binary-encounter-Bethe (BEB) theory on G0W0 levels//ωB97X-D3(BJ) gives gaseous MoF(NH2) (name: amidofluoromolybdenum) (remark: not checked against measurements) a rate coefficient for ionization by electron impact (Maxwell–Boltzmann distribution, k_BT_e = 2 eV) of 5.5e-16 m³/s, a rate coefficient for ionization by electron impact (Maxwell–Boltzmann distribution, k_BT_e = 3 eV) of 3.4e-15 m³/s, a rate coefficient for ionization by electron impact (Maxwell–Boltzmann distribution, k_BT_e = 5 eV) of 1.8e-14 m³/s and a rate coefficient for ionization by electron impact (Maxwell–Boltzmann distribution, k_BT_e = 10 eV) of 7.7e-14 m³/s.

DFT (r2SCAN) predicts that Al3Sc (space group #221) (L1_2, 4 GPa constant pressure, tensile load along [111], other stress components relaxed, stress and strain referenced to the state under pressure) has a length of the most stretched Al–Al bond at 12.5% tensile strain of 3.080 Å and a length of the most stretched Al–Al bond at 15% tensile strain of 3.128 Å.

r2SCAN molecular dynamics gives one impact of a neutral 15 eV Ar atom on initially clean buckled-dimer Si(100)-p(2×2) with 13.5 F atoms added per nm² (incident along the surface normal, impact point 0.1 Å from the centre of the widest gap among the topmost atoms, path 1.44 Å from F at 0.5 Å below the top and 0.89 Å from Si at 3.5 Å below the top, substrate at 0 K) (remark: one trajectory, not a mean) a largest depth attained by Ar along the inward normal from the uppermost host atom (negative above it) of 1.81 Å, a distance of closest approach between the projectile and any F atom of 1.93 Å, a distance of closest approach between the projectile and any Si atom of 2.05 Å, a highest recoil energy among the slab's silicon atoms of 1.78 eV and a highest recoil energy among the slab's fluorine atoms of 2.24 eV.

PBEsol on rescaled r2SCAN geometries gives a free-standing 0.47 nm diameter [100] nanowire of Ni2Si (space group Pnma) (8 atoms per repeat, as Ni5Si3) (remark: this method missed its lab check on elements' work functions) a Φ of 4.70 eV.

LC-ωPBE-D3(BJ)/SMD//B3LYP-D4 with no outer waters and a literature proton hydration energy predicts that the aqueous equilibrium [Fe(C2H8N2)(H2O)4]²⁺ ⇌ [Fe(C2H8N2)(OH)(H2O)3]⁺ + H⁺ (ligand, in any protonation state: ethylenediamine) (remark: the same calculation in ωB97M-V/SMD missed its lab check; the method's mean absolute error on like measurements is 4.1 log units) has a pKa value at 25 °C of 11.8.

hybrid DFT (HSE06) gives Au migration by the interstitial mechanism in BN (space group F-43m) (path: the lowest for long-range travel, charge +1) (remark: not checked against measurements) a lowest principal value of the elastic dipole difference, saddle point minus orientation-averaged ground state (positive = expansive) of -22.7 eV, an intermediate principal component of the activation elastic dipole, saddle point minus orientation-averaged ground state (positive if it expands the crystal) of 7.6 eV and a highest principal value of the activation elastic dipole tensor (saddle point minus orientation-averaged ground state, positive for expansion) of 34.5 eV.

hybrid DFT (HSE06) gives aluminum substituting for magnesium adjacent to boron substituting for magnesium in MgO (space group #225) (global-minimum configuration found for each charge state) (remark: not checked against measurements) a (+2/+1) level relative to the valence band maximum of 5.43 eV, a dε(+2/+1)/dP, referenced to the VBM of -13 meV/GPa and a pressure coefficient of the energy separation from the (+2/+1) level up to the CBM of 78 meV/GPa.

harmonic transition-state theory on RPBE//rev-vdW-DF2 predicts that the reaction TiCpCl3* + Si* → TiCpCl2* + SiCl* on Si/Ti-terminated Ti5Si3(0001) (remark: the program warned about an electronic state) has a log10 of the forward rate constant in site⁻¹ s⁻¹ at 200 °C and unit coverages of -5.7, a log10 of the forward rate constant in site⁻¹ s⁻¹ at 300 °C and unit coverages of -2.6 and a log10 of the forward rate constant in site⁻¹ s⁻¹ at 400 °C and unit coverages of -0.4.

HSE06 on r2SCAN geometries gives an O atom (bonded to 2 In and 1 Zn; 3.54 Å from the defect) at an O vacancy (charge +2; the missing O was bonded to 3 In and 1 Zn; nearest metals Zn at 2.0 Å, In at 2.2 Å, In at 2.6 Å, Zn at 2.8 Å and In at 3.2 Å) in amorphous 2:1:2 indium-gallium-zinc oxide (remark: such values missed their lab check; a learned potential made the glass) a nuclear quadrupole coupling constant C_Q of ¹⁷O of 4.85 MHz.

r2SCAN+rVV10 gives α-quartz SiO2(0001) with 9.7 F per nm², after replacing 1.4 O per nm² by 2 F each (lateral cell area of 1.44 nm²) a number of broken back bonds per cell of 0.

ωB97X-D3(BJ) gives the reactant complex of the gas-phase protolysis Al(CH3CH(CH3)O)(CH3)2 + CH3SH → Al(CH3CH(CH3)O)(CH3S)(CH3) + CH4 (2S+1 = 1) an entropy relative to the separated reactants at 298 K and 1 bar of -176.5 J/(mol K) and a net Hirshfeld charge on the first reactant moiety of -0.28 e.

DFT (r2SCAN) predicts that a Ga atom (bonded to 4 O; 3.01 Å from the defect) at an O vacancy holding two H (charge 0; as two H on metals; the missing O was bonded to 1 In and 2 Ga; nearest metals Ga at 2.0 Å, In at 2.0 Å, Ga at 2.4 Å, Ga at 3.0 Å and Ga at 3.2 Å) in amorphous In-Ga oxide (In:Ga = 1:5) (remark: such values missed their lab check; a learned potential made the glass; the sign means little, as η is near 1) has a ⁷¹Ga QCC (C_Q) of -15.7 MHz and an asymmetry parameter of the nuclear quadrupole interaction of 0.97.